Simulation summary

hybrid DFT (HSE06) run on interstitial O near the interface of amorphous Al2O3 on amorphous In3GaZn2O8, 0.3 Å into the amorphous Al2O3 from interface 1, bonded to 3 Al at charge 0, bonded to 3 Al + 1 In at charge -2 (remark: one site in one model; a metastable level; the defect moves or rebonds away from this site; its depth differs with its charge; this method missed its lab check) finished: -1/-2 CTL referenced to the VBM of amorphous In3GaZn2O8 = 1.55 eV, thermodynamic transition level (-1/-2), energy below the conduction band minimum of amorphous In3GaZn2O8 = 0.71 eV, -1/-2 CTL referenced to the VBM of amorphous Al2O3 = 1.39 eV, thermodynamic transition level (-1/-2), energy below the conduction band minimum of amorphous Al2O3 = 4.04 eV